First-principles data

Ti3CoIr2Al6 (space group Cmmm) by PET-OMAD-S (machine-learned potential) => frequency of the lowest Γ-point optical mode (negative values denote imaginary frequencies) 100.5 cm-1
trigonal LaCuS$_{2}$ (space group P3m1, #156), [0001]–[1$\bar{1}$00] shear strain: +0.75% by HSE06 hybrid DFT => frequency of the lowest Γ-point optical mode (negative values denote imaginary frequencies) 43.54 cm-1
orthorhombic Sr$_{2}$Pd$_{3}$ (space group Immm, #71) by MACE-MPA-0 (machine-learned potential) => frequency of the lowest Γ-point optical mode (negative values denote imaginary frequencies) 63.63 cm-1
monoclinic Zn$_{3}$PdAg (space group C2/c, #15), under an applied pressure of 7.5 GPa by PET-OMAD-S (machine-learned potential) => frequency of the lowest Γ-point optical mode (negative values denote imaginary frequencies) 58.50 cm-1